Na2TiTeO6 (R3)
functional: SCAN+rVV10
ΔEf: -2.24 eV atom⁻¹

W2NiAl3 (R-3m)
functional: r²SCAN
ΔEf: -0.29 eV atom⁻¹